Simulation summary

crystal; space group; case; functional; remark; result; experimental value
ZnHfAl; I4mm, #107; keeping the MgHfZn lattice; LDA; -; "mean density of states in a window of roughly ±0.2 eV centred on EF 0.554 states/eV per atom; ⟨vF⟩ 5.025 10⁵ m/s"; -
Ta2TiSi2; P4/mbm, #127; -; PBEsol; -; V/N 15.2 Å³ per atom; -
TaTi3C; Pm-3m, #221; -; LDA (VWN)+SOC; -; mean density of states in a window of roughly ±0.2 eV centred on EF 1.001 states/eV per atom; -
Sr2ScNbO6; C2/m; -; r2SCAN; -; V/N 13.1 Å³ per atom; -
ordered La3As1.5P0.5; Cm, #8; uniaxial [100] strain of +1.5%; PBEsol; -; calculated E_gap 0.00 eV; -
AuTiZr; Imma, #74; -; revTPSS; -; calculated E_gap 0.00 eV; -
YHfCu2; P4/mmm; -; MS-B86bl; -; "mean density of states in a window of roughly ±0.2 eV centred on EF 1.044 states/eV per atom; ⟨vF⟩ 2.667 10⁵ m/s"; -
NiTi3; P4/mmm, #123; -; PBEsol; -; "mass density 5.718 g/cm3; average nearest-neighbor distance 2.633 Å; a 2.960 Å; c 6.704 Å; mean first-shell distance ⟨R⟩ for the Ti site 2.811 Å"; -
Sr3P2; P-3m1; -; revM06; -; calculated minimum direct band gap 2.842 eV; -
In3CuSb2Te2; P-4m2, #115; uniaxial [100] strain of -2%; r2SCAN; -; "c 12.83 Å; mass density 5.793 g/cm3; average nearest-neighbor distance 2.731 Å; shortest Cu–neighbor distance in the first coordination shell 2.600 Å; first-shell Cu bond distance (max.) 2.616 Å; average transverse strain 0.572 %"; -
InHf3B; Pm-3m, #221; -; HSE06; -; "Poisson's ratio from the Hill-averaged bulk and shear moduli 0.196; longitudinal sound speed in the polycrystalline material 4.849 km s⁻¹; vt (polycrystal) 2.981 km s⁻¹; Debye temperature (elastic) 364.6 K"; -
MgAu2SnSe3Te; Cm; -; r2SCAN; -; V/N 28.4 Å³ per atom; -
MgBe4S2Se3; Imm2; -; TASK; -; me* 0.40 m₀; -
K2NiF4-type Ca2SiO4; -; -; HSE06; -; "a 3.569 Å; c 11.65 Å; mass density 3.855 g/cm3; average nearest-neighbor distance 1.943 Å; shortest O–neighbor distance in the first coordination shell 1.784 Å; first-shell O bond distance (max.) 1.803 Å"; "a = 3.564, c = 11.66 Å (K2NiF4 type, synthesized at 22-26 GPa, powder X-ray diffraction); Ca2SiO4 (β (larnite), P21/c): density 3.38 g/cm³"
WZr3; Pm-3n, #223; -; WC; -; mean density of states in a window of roughly ±0.2 eV centred on EF 1.606 states/eV per atom; -
AuNi4Sc; F-43m, #216; -; rVV10; -; V/N 13.3 Å³ per atom; -
Cu8Ir; I4/mmm, #139; uniaxial [110] strain of +0.75%; PET-MAD-S 1.6 (machine-learned potential); -; lowest optical-branch frequency at the BZ center (negative for an imaginary mode) 118.8 cm-1; -
Al3IrTi2; R-3m, #166; -; HSE06; -; "elastic constant C33 350.0 GPa; elastic constant C44 120.0 GPa; Poisson's ratio from the Hill-averaged bulk and shear moduli 0.226; longitudinal sound speed in the polycrystalline material 6.784 km s⁻¹; vt (polycrystal) 4.034 km s⁻¹; Debye temperature (elastic) 536.1 K"; -
Cu2PdY3; P4/mmm, #123; -; HSE12; without LO-TO splitting; ω_max(Γ) 166 cm-1; -
In2AlGa2Sb5; R3m, #160; -; LDA; -; formation energy from the elements -0.09 eV/atom; -
Mg6S3OSe2; P1, #1; -; PBEsol; -; "hole effective mass mh* harmonically averaged over directions 1.039 m₀; arithmetic mean of the Voigt and Reuss shear moduli 18.62 GPa; E_VRH 50.59 GPa; maximum zone-centre vibrational frequency of the computational cell 434.0 cm-1; formation energy referenced to the Cc phases of Mg3S2Se and Mg3O2Se 26.79 meV per atom; Poisson's ratio from the Hill-averaged bulk and shear moduli 0.359"; -
WV2Si6; C222, #21; -; PBEsol; -; Debye temperature (elastic) 697.9 K; -
Pt3La2Si; Pmm2, #25; -; r2SCAN; -; "mean density of states in a window of roughly ±0.2 eV centred on EF 0.537 states/eV per atom; arithmetic mean of the Voigt and Reuss shear moduli 25.00 GPa; E_VRH 69.75 GPa; Poisson's ratio from the Hill-averaged bulk and shear moduli 0.395; longitudinal sound speed in the polycrystalline material 3.614 km s⁻¹; vt (polycrystal) 1.507 km s⁻¹"; -
Zn2Cd4S3Se3; P3m1, #156; -; LDA; -; lowest optical-branch frequency at the BZ center (negative for an imaginary mode) 22.47 cm-1; -
TaHfSe2Te2; P-3m1, #164; -; WC; -; mean density of states in a window of roughly ±0.2 eV centred on EF 0.466 states/eV per atom; -
SnNiAgSc; F-43m, #216; -; WC; -; V/N 16.8 Å³ per atom; -
Ti2MoSb; P4/mmm; -; PBEsol; -; V/N 16.8 Å³ per atom; -
SnGaTi4; P-6m2, #187; (11-20) in-plane biaxial strain of -1.5%; PET-OMAD-S (machine-learned potential); -; lowest optical-branch frequency at the BZ center (negative for an imaginary mode) 66.25 cm-1; -
Ga3In2As2Sb3; R3m, #160; (10-10) in-plane biaxial strain of -1%; r2SCAN; -; "strain energy 1.772 meV per atom; mean in-plane stress σ∥ (positive = tensile) -1.061 GPa"; -
Zn4AgAu3; R-3m, #166; -; r2SCAN; -; mean density of states in a window of roughly ±0.2 eV centred on EF 0.230 states/eV per atom; -
GaAlP2; C2/m; at 0.5 GPa; PBEsol; doubtful; "mean high-frequency relative permittivity 12.04; zero-frequency electronic refractive index (directional average) 3.469"; -
WVTe4; R3m; on the lattice of WMoTe4; r2SCAN; -; net magnetization 0.17 Bohr magnetons per atom; -